Within LDA, intermetallic ZrPtZn2 (F-43m) is found to have a N(E) within ~0.2 eV of EF of 0.417 states/eV per atom and a Fermi-surface average of vF of 3.536 10⁵ m/s.